Calculated properties

At the PBE+D3(BJ) level, ordered W0.5Mo0.5S2 in P-6m2 (+1% strain applied along the [1-100] axis) shows a volume per atom of 17.5 Å3/atom. At the revTPSS level, ScAl2N3 in P3m1 (-1% biaxial strain in the (0001) plane) shows a total energy per atom referenced to zero strain of 3.011 meV atom⁻¹ and a mean in-plane stress (negative in compression) of -3.790 GPa.